| formula | symmetry | system | method | remark | result |
|---|---|---|---|---|---|
| MnSc6As2 | P-62m, no. 189 | (10-10) surface plane, slab thickness = 6.2 Å | LDA | - | mean density of states in a window of roughly ±0.2 eV centred on EF 1.190 states/eV per atom |
| hexagonal Ge2Bi2Te5 | P-3m1, no. 164 | As-on-Te substitution (next to 3 Bi and 3 Ge), 1 out of 20 | rev-vdW-DF2 | doubtful | substitution energy E_sub 0.75 eV |